DFT results

| Compound | Space group | Method | Result |
|---|---|---|---|
| LiSbS2 | R-3 | r2SCAN | high-frequency relative permittivity 7.23; wavenumber of the lowest optical phonon at the Γ point 46 cm⁻¹; max. Gamma-point phonon frequency (incl. LO/TO splitting) 369 cm⁻¹; average polar-mode frequency ⟨ω⟩ 126 cm⁻¹ |
| LiLuF4 | I4/mcm, #140 | r2SCAN | cell volume per atom 11.4 Å³ per atom |